Calculated properties

LuAl(BO$_3$)$_2$ [R-3, No. 148] | r2SCAN | electronic dielectric permittivity ε$_{el}$ (r2SCAN meta-GGA): 3.19
potassium strontium carbonate fluoride [P-6m2, No. 187] | r2SCAN | electronic dielectric permittivity ε$_{el}$ (r2SCAN meta-GGA): 2.25
zinc blende cadmium selenide [F-43m, No. 216] | r2SCAN | electronic dielectric permittivity ε$_{el}$ (r2SCAN meta-GGA): 6.53; vs observed: CdSe (P63mc): electronic permittivity = 6.1
lead metagermanate [R-3, No. 148] | r2SCAN | electronic dielectric permittivity ε$_{el}$ (r2SCAN meta-GGA): 4.03
ZnAl2As4 [P21] | r2SCAN | electronic dielectric permittivity ε$_{el}$ (r2SCAN meta-GGA): 9.71
ilmenite magnesium metastannate | r2SCAN | electronic dielectric permittivity ε$_{el}$ (r2SCAN meta-GGA): 3.57
gold(I) sulfide [Pbcm, No. 57] | r2SCAN | electronic dielectric permittivity ε$_{el}$ (r2SCAN meta-GGA): 7.94
Rb$_2$LiRhBr$_6$ [P-3m1, No. 164] | r2SCAN | electronic dielectric permittivity ε$_{el}$ (r2SCAN meta-GGA): 3.61
Cs2LiRhBr6 [P-3m1] | r2SCAN | electronic dielectric permittivity ε$_{el}$ (r2SCAN meta-GGA): 3.65
ZnGa$_2$AsP$_2$H$_3$Se [Cmc2$_1$, No. 36] | r2SCAN | electronic dielectric permittivity ε$_{el}$ (r2SCAN meta-GGA): 6.65
ReTeS [F-43m] | r2SCAN | electronic dielectric permittivity ε$_{el}$ (r2SCAN meta-GGA): 15.48
defect chalcopyrite CdAl$_2$Te$_4$ | r2SCAN | electronic dielectric permittivity ε$_{el}$ (r2SCAN meta-GGA): 7.16
LaPSeS$_3$ [P2$_1$/c, No. 14] | r2SCAN | electronic dielectric permittivity ε$_{el}$ (r2SCAN meta-GGA): 5.59
Ba$_3$PbS$_4$ [Pm-3m, No. 221] | r2SCAN | electronic dielectric permittivity ε$_{el}$ (r2SCAN meta-GGA): 6.36
CuIn$_2$Se$_3$I [P1, No. 1] | r2SCAN | electronic dielectric permittivity ε$_{el}$ (r2SCAN meta-GGA): 7.57
MoO3 [P31m] | r2SCAN | electronic dielectric permittivity ε$_{el}$ (r2SCAN meta-GGA): 4.76; vs observed: MoO3 (Pnma): electronic permittivity = 5.31
thallium molybdate [C2, No. 5] | r2SCAN | electronic dielectric permittivity ε$_{el}$ (r2SCAN meta-GGA): 4.50
ThTiO4 [I41/amd] | r2SCAN | electronic dielectric permittivity ε$_{el}$ (r2SCAN meta-GGA): 4.20
Al$_4$As$_2$O$_9$ [Pbam, No. 55] | r2SCAN | electronic dielectric permittivity ε$_{el}$ (r2SCAN meta-GGA): 3.36
Zn$_2$(NH$_2$)F$_3$ [Pc, No. 7] | r2SCAN | electronic dielectric permittivity ε$_{el}$ (r2SCAN meta-GGA): 2.56
rubidium dichromate [C2/c, No. 15] | r2SCAN | electronic dielectric permittivity ε$_{el}$ (r2SCAN meta-GGA): 2.86
YbClF [P4/nmm, No. 129] | r2SCAN | electronic dielectric permittivity ε$_{el}$ (r2SCAN meta-GGA): 3.84
orthorhombic ZnSiN2 [Pna21] | r2SCAN | electronic dielectric permittivity ε$_{el}$ (r2SCAN meta-GGA): 4.80
Mg$_3$ZnO$_4$ [I4/mmm, No. 139] | r2SCAN | electronic dielectric permittivity ε$_{el}$ (r2SCAN meta-GGA): 3.41
CdZnGe$_2$O$_6$ [C2/c, No. 15] | r2SCAN | electronic dielectric permittivity ε$_{el}$ (r2SCAN meta-GGA): 3.77
KCuS [Pnma, No. 62] | r2SCAN | electronic dielectric permittivity ε$_{el}$ (r2SCAN meta-GGA): 3.37
K$_2$AgP [Cmcm, No. 63] | r2SCAN | electronic dielectric permittivity ε$_{el}$ (r2SCAN meta-GGA): 5.96
RbAsH$_2$ [C2, No. 5] | r2SCAN | electronic dielectric permittivity ε$_{el}$ (r2SCAN meta-GGA): 3.27
Hg2P2O7·2H2O [P-1] | r2SCAN | electronic dielectric permittivity ε$_{el}$ (r2SCAN meta-GGA): 3.20
CsICl2 [R-3m] | r2SCAN | electronic dielectric permittivity ε$_{el}$ (r2SCAN meta-GGA): 3.36
LiSrAs [Pnma, No. 62] | r2SCAN | electronic dielectric permittivity ε$_{el}$ (r2SCAN meta-GGA): 7.71
potassium ditungstate [P2$_1$/c, No. 14] | r2SCAN | electronic dielectric permittivity ε$_{el}$ (r2SCAN meta-GGA): 3.80